rev-vdW-DF2 predicts that the band of the Si-C stretch of CH3 bonded to Si (mixed with the wag of SiH2 bonded to C and Si; one mode per cell) at the reacting site after the step SiH3CH3(g) → SiH2CH3* + H* (at an adatom and the nearest rest atom (bare Si and bare Si)) on clean Si(111)-2×2 with adatoms (1.5 nm² cell) (remark: the product may have lower forms) has an average length of the bonds undergoing the stretching vibration of 1.884 angstrom. rev-vdW-DF2 gives the band of the antisymmetric Si-Cl stretch of Cl bonded to Si (3 modes per cell) at the reacting site after the step O-H* + Si2Cl6 → O-Si(SiCl3)Cl2* + HCl (SiCl3 = trichlorosilyl) on amorphous SiO₂ surface model (OH coverage = 4.1 nm⁻²) (1.5 nm² cell) (remark: one small patch, and a learned potential made the glass; the product may have lower forms) an average length of the bonds undergoing the stretching vibration of 2.051 angstrom.